First-principles data

vanadium at the Σ5 (310)[001] symmetric tilt grain boundary in fcc copper, 1 solute atom per 0.81 nm² / r²SCAN (remark: not checked against measurements) / surface segregation energy from a substitutional site in bulk Cu, solute left at its as-cleaved site (negative if bound) 0.07 eV